DFT results

monoclinic CuGeO3 (space group C2/m, no. 12) | r2SCAN+rVV10 | exfoliation energy 28.2 meV/Å² | exfoliation energy 47 meV/atom | layer ionisation energy 7.17 eV | layer electron affinity 5.58 eV
tetragonal MgN2Ti (space group I41/amd, no. 141), (101) surface, MgN-terminated, with TiN beneath, from the bulk band edges | r2SCAN meta-GGA | electron affinity 3.49 eV
trigonal FRhS (space group P3m1, no. 156), V_S | r2SCAN+rVV10 with HSE06 band edges (remark: further charges may be stable) | zero phonon line (hole capture at charge -1) 1.03 eV | relaxation energy (hole capture at charge -1) 0.29 eV | mean phonon energy (hole capture at charge -1) 26 meV | lower bound on the Huang Rhys factor (hole capture at charge -1) 11.0 | classical barrier to nonradiative capture (hole capture at charge -1) 0.49 eV | emission peak if radiative (hole capture at charge -1) 0.75 eV
Sr7In3O2 (space group Cmmm), (001) surface, ending in Sr2In3 over Sr5O2 | r2SCAN meta-GGA | work function 3.09 eV
tetragonal Ag3Ga2InSe6 (space group I-4, no. 82), (105) surface, Se-terminated, with Ga, Se and InSe beneath, from the bulk band edges | r2SCAN+rVV10 | ionization potential 5.67 eV
monoclinic AsBi2Ca6P (space group P21/c, no. 14), V_Ca, at (0.36, 0.2, 0.05) on a 4e lattice site | HSE06 hybrid DFT (remark: further charges may be stable) | transition level above valence band (+3/+2) 0.01 eV | transition level below conduction band (+3/+2) 1.36 eV | transition level above valence band (+2/-2) 0.52 eV | transition level below conduction band (+2/-2) 0.85 eV
rhombohedral O6ScY3 (space group R-3, no. 148), (10-11) surface, terminated by a half layer of Y, with O beneath, from the bulk band edges | r2SCAN meta-GGA | electron affinity 0.38 eV
tetragonal GeSiTi2Zr2 (space group P4mm, no. 99), (100) surface, ZrTiSi-terminated, with ZrTiGe beneath and, on the other side, ZrTiGe-terminated, with ZrTiSi beneath | r2SCAN meta-GGA | mean surface energy 2.19 J/m² | mean tensile surface stress averaged over directions 2.2 N/m